LaGaSe2 in R-3m by WC → orientationally averaged effective hole mass (harmonic average) 0.295 m0, shear modulus (VRH average) 21.99 GPa, isotropic Young's modulus in the Voigt–Reuss–Hill (VRH) scheme 55.89 GPa, C11 71.44 GPa, C12 22.61 GPa
trigonal Ca2LuS3 in No. 164 by PBEsol → min. optical phonon freq. at Γ (imag. as negative) 105.2 cm-1
La3Ga2 in I4/mmm, +3% biaxial strain in the (001) plane by WC → density of states N(E) averaged over approximately EF ± 0.2 eV 1.215 states/eV per atom, mean in-plane stress σ∥ (positive = tensile) 1.144 GPa
ReGe in P213 by r2SCAN → ΔHf 0.16 eV atom⁻¹
tetragonal Ti2SiGeO8 in No. 119 by PBEsol → theoretical band gap 2.78 eV
monoclinic Sn2Si3Se6 in No. 5 by r2SCAN → density of states N(E) averaged over approximately EF ± 0.4 eV 0.284 states/eV per atom
rhombohedral PdPt2Sb2 in No. 166, +1% axial strain in the [1-100] direction by PBEsol → min. optical phonon freq. at Γ (imag. as negative) 73.40 cm-1
Au3In in I4/mmm by HSEsol+SOC → theoretical band gap 0.00 eV
orthorhombic CdSnAsSb in No. 24 by r2SCAN → ΔHf -0.12 eV atom⁻¹
CsRb2Ir3S6 in Cm by LDA → ΔHf -0.94 eV atom⁻¹
rhombohedral Ba2LaTaO6 in No. 148 by PBEsol (remark: without LO-TO splitting) → highest-frequency Γ mode without LO–TO splitting 773 cm-1
Fe2Sb2O7 in C2/m by rev-vdW-DF2 (remark: not the ground state) → density of states N(E) averaged over approximately EF ± 0.4 eV 0.496 states/eV per atom, electron spin polarization in an energy window around EF -89.17 %, maximum atom-resolved spin moment 3.693 μB
tetragonal Sc2TeSe3 in No. 115 by r2SCAN → density of states N(E) averaged over approximately EF ± 0.2 eV 0.217 states/eV per atom
cubic antiperovskite Sr3GeO in Pm-3m, on the lattice of Sr3SnO by SevenNet-l3i5 (machine-learned potential) → min. optical phonon freq. at Γ (imag. as negative) 47.21 cm-1
tetragonal Sr2Pt2InSi in No. 99 by HSE06 (remark: without LO-TO splitting) → highest-frequency Γ mode without LO–TO splitting 262 cm-1
tetragonal Cs3RbTe2 in No. 115, -0.75% (001) biaxial strain by LDA → E(ε) − E(0) 0.380 meV atom⁻¹, mean in-plane stress σ∥ (positive = tensile) -0.149 GPa
monoclinic As4Se5 in No. 11 by r2SCAN+D3(BJ) → min. optical phonon freq. at Γ (imag. as negative) 23.72 cm-1, mean high-frequency relative permittivity 7.487, static refractive index n(0) averaged over directions 2.736
A15 Mo3Al in Pm-3n by PBEsol → electron-phonon coupling constant λ 0.291, electronic MFP λe (T = 300 K) 7.983 nm
monoclinic Sn4AsIBr4 in No. 8 by r2SCAN → V/N 35.0 Å3/atom
ScIn3Bi2O4 in Amm2 by PBEsol → ΔHf -1.29 eV atom⁻¹
rhombohedral MgZn4S4Te in No. 160 by B1WC → theoretical band gap 1.29 eV
Na5HBr3F in Cm by PBEsol → Debye temperature (elastic) 212.1 K
monoclinic Rb2CuAgZn2Se4 in No. 12 by PET-MAD-S 1.6 (machine-learned potential) → K0 22 GPa
orthorhombic MgCdSTe in No. 25 by PBEsol on HSE06 bands + spin-orbit coupling (remark: doubtful) → electron mobility (directional average, 300 K) 320.0 cm² V⁻¹ s⁻¹, mean μe in the strained plane at room temperature 311.2 cm² V⁻¹ s⁻¹, μn (300 K, normal to strain plane) 337.6 cm² V⁻¹ s⁻¹, directionally averaged hole mobility at room temperature 53.50 cm² V⁻¹ s⁻¹, μh (strain-plane average, 300 K) 68.01 cm² V⁻¹ s⁻¹, 300 K hole mobility in the direction normal to the strained plane 24.49 cm² V⁻¹ s⁻¹